Computed values

Zr2RuOsFe2Sn2 (P-42m, No. 111) was studied in HISS, where its energy of mixing from ZrRuFeSn and ZrOsFeSn in the P-43m structure equals -4.810 meV/atom.